DFT results

Ag2TeS2Se (Cc, No. 9), Te-site Bi, 1/8 substitution; r2SCAN+SOC (remark: doubtful: it includes the strain energy of another functional's geometry); substitution energy E_sub 0.00 eV
In4S3Se3 (C2), P substituting for Se (site 2 of 2), 1 in 9; vdW-DF-cx (remark: doubtful: it includes the strain energy of another functional's geometry); substitution energy E_sub 1.92 eV
Pt2SSe (P-4m2, No. 115), S-site O, 1/8 substitution; r²SCAN; substitution energy E_sub 0.89 eV
4H-zinc(II) sulfide, S-site C (site 1 of 2), 1/16 substitution; LDA (remark: doubtful: it includes the strain energy of another functional's geometry); substitution energy E_sub 6.43 eV
AlIn7As5Sb3 (Pm, No. 6), As-site Si (site 1 of 5), 1/10 substitution; PBEsol (remark: doubtful: it includes the strain energy of another functional's geometry); substitution energy E_sub 1.31 eV
InAl5N4P2 (Cm), Fe substituting for Al (site 3 of 5), 1 in 15; PBEsol; substitution energy E_sub 2.18 eV
Ti5Al2N3 (titanium aluminum nitride) (R-3m, No. 166), Ti-site Zr (site 2 of 3), 1/20 substitution; PBEsol; substitution energy E_sub 0.51 eV
Nb3Au (Pm-3n), Ir substituting for Nb, 1 in 24; HSE06 (remark: doubtful: it includes the strain energy of another functional's geometry); substitution energy E_sub -0.92 eV
fluorite-type PtSn2 (Fm-3m), W substituting for Pt, 1 in 8; r²SCAN (remark: doubtful); substitution energy E_sub 3.25 eV
Pb2TiNbO6 (lead titanium niobium oxide) (P4/mmm, No. 123), Pb-site Sn, 1/8 substitution; LDA (remark: doubtful: it includes the strain energy of another functional's geometry); substitution energy E_sub 0.35 eV
spinel GeCu2O4 (I41/amd, No. 141), Cu-site Ru, 1/8 substitution; SOGGA (remark: doubtful: it includes the strain energy of another functional's geometry); substitution energy E_sub 1.28 eV
Fe5Si (iron silicide) (P-3m1, No. 164), Si-site Sn, 1/6 substitution; PET-OMat-S (machine-learned potential); substitution energy E_sub 1.85 eV
molybdenum mononitride (MoN) (P63/mmc, No. 194), Mo-site Ga (site 1 of 2), 1/16 substitution; PBEsol; substitution energy E_sub 2.17 eV
SnY4PTe2 (P2/m, No. 10), Te-site S (site 1 of 2), 1/8 substitution; r2SCAN+SOC (remark: doubtful: it includes the strain energy of another functional's geometry); substitution energy E_sub -0.55 eV
intermetallic AgAl5 (P3m1, No. 156), Al-site Ge (site 6 of 10), 1/40 substitution; SCAN+rVV10 (remark: doubtful: it includes the strain energy of another functional's geometry); substitution energy E_sub 0.28 eV
ilmenite-type zinc metasilicate, Zn-site Fe, 1/8 substitution; r²SCAN; substitution energy E_sub 1.20 eV